Calculated properties

Task: estimate the TASK result for a Si vacancy with added 3 H near the interface of SiO2 on 4H-SiC(11-20) (interface 1, depth 2.3 Å on the 4H-SiC side) (remark: one site in one model; shallow levels aren't counted).
Answer: favoured charge state with the Fermi energy at the 4H-SiC VBM 0.00 e and equilibrium charge state at EF = EC in 4H-SiC -1 e